DFT-r2SCAN predicts that Sc<sub>6</sub>As<sub>2</sub>TeSe<sub>3</sub> (C2/m) has an unscreened Drude plasma energy of 2.98 eV, a minimum unscreened plasma energy over polarizations of 2.18 eV, a first (lowest) plasmon energy of 17.74 eV, a percentage of solar radiation absorbed by an opaque slab of 56 %, a fraction of daylight transmitted by a 10-nm-thick film of 63 % and a width of the energy range where the principal components of Re ε differ in sign of 0.00 eV.
r2SCAN+rVV10 gives TaSeS (R3m) an unscreened Drude plasma energy of 2.19 eV, a minimum unscreened plasma energy over polarizations of 0.46 eV, a first (lowest) plasmon energy of 0.77 eV, an interband transition threshold of 1.32 eV, a width of the transparent window on the high-energy side of the plasmon of 0.55 eV and a percentage of solar radiation absorbed by an opaque slab of 70 %.